Calculated properties

A chlorine substitutional on oxygen (Cl_O) in hexagonal Ba4Nb2O9 (P63/m, #176) (Wyckoff 12i, x = 0.11, y = 0.36, z = 0.61, growth conditions giving the defect its lowest formation energy) was studied in r²SCAN with HSE06 band edges, where its defect formation energy of the +1 charge state for EF at the valence band edge equals -2.07 eV, its defect formation energy of the 0 charge state for EF at the valence band edge equals 1.84 eV and its defect formation energy of the -1 charge state for EF at the valence band edge equals 6.12 eV. Bi on Lu's site in LuBiO3 (Pnma) (in the growth that favours it most) was studied in r²SCAN with HSE06 band edges (remark: further charges may be stable), where its defect formation energy of the +1 charge state for EF at the valence band edge equals -0.28 eV and its defect formation energy of the 0 charge state for EF at the valence band edge equals 0.42 eV. A fluorine substitutional on oxygen (F_O) in cubic Ba2InNbO6 (barium indium niobate) (Fm-3m, #225) (Δμ at the growth limit of lowest defect ΔHf) was studied in r²SCAN with HSE06 band edges (remark: further charges may be stable), where its formation energy (EF = Eg/2) equals -0.09 eV. Within r²SCAN with spin–orbit coupling, Fe4Ni5 (Immm) is found to have a m_orb(Fe) for M ∥ a of 0.046 Bohr magnetons and a Fe orbital magnetic moment (spin quantization axis along b) of 0.048 Bohr magnetons. Within GW (G0W0 from r²SCAN), Ca2ZnO3 (Cmc21) is found to have a calculated electronic band gap of 4.84 eV. tetragonal Mg30CoMnO32 (P4/mmm, #123) was studied in DFT (r2SCAN), where its spin wave stiffness D equals 9.6 meV Å² and its micromagnetic exchange stiffness equals 0.01 pJ/m. Within DFT (r2SCAN), the 193Ir nuclear gamma resonance (NGR) spectrum of hexagonal MgIrAs (P-62m, #189) is found to have an Ir quadrupole splitting of 1.25 mm/s, a main component Vzz of the EFG tensor at Ir of 7.01 ×10²¹ V/m² and an asymmetry parameter of the electric field gradient at Ir of 1. rhombohedral HgIn2PaI6 (R3, #146) was studied in r²SCAN+rVV10, where its main component Vzz of the EFG tensor at Hg equals -1.44 ×10²¹ V/m², its asymmetry parameter of the electric field gradient at Hg equals 0.00, its Hg quadrupolar coupling constant CQ (absolute value) equals 13.5 MHz and its highest-frequency Hg NQR line equals 6.75 MHz. Within r²SCAN with HSE06 band edges, a carbon substitutional on oxygen (C_O) in quartz-type boron arsenate (Wyckoff position 6c at (0.13, 0.72, 0.29)) is found to have a number of unpaired electrons in the +3 charge state of 1. Ti2CoIr2AuAl2 (P-4m2) was studied in DFT (r2SCAN), where its main component Vzz of the EFG tensor at Au equals 4.77 ×10²¹ V/m², its asymmetry parameter of the electric field gradient at Au equals 0.00, its Au quadrupolar coupling constant CQ (absolute value) equals 63.1 MHz and its highest-frequency Au NQR line equals 31.6 MHz. P-type conduction in monoclinic LiH3As2O7 (C2/m, #12) was studied in HSE06 with spin–orbit coupling (remark: The holes are so heavy that they may hop rather than move in bands, which the calculation assumes), where its thermopower S with 1e+18 carriers/cm³ at 600 K equals 834 μV K⁻¹, its thermopower S with 1e+19 carriers/cm³ at 600 K equals 636 μV K⁻¹, its thermopower S with 1e+20 carriers/cm³ at 600 K equals 438 μV K⁻¹ and its thermopower S with 1e+21 carriers/cm³ at 600 K equals 246 μV K⁻¹. AgAuSb4 (P21/c) was studied in r²SCAN+rVV10, where its asymmetry parameter of the electric field gradient at Ag equals 0.48, its main component Vzz of the EFG tensor at Au equals -1.77 ×10²¹ V/m², its asymmetry parameter of the electric field gradient at Au equals 0.56, its Au quadrupolar coupling constant CQ (absolute value) equals 23.3 MHz and its highest-frequency Au NQR line equals 12.3 MHz.